We ran HSE06 on r2SCAN geometries on an O atom (bonded to 3 Ga at 1.86 to 1.95 Å) in amorphous In-Ga-Zn oxide (In:Ga:Zn = 1:4:1) (defect-free, quenched sample 8) (remark: such values missed their lab check; a learned potential made the glass) and found that its ¹⁷O quadrupole coupling constant (C_Q) is 6.25 MHz.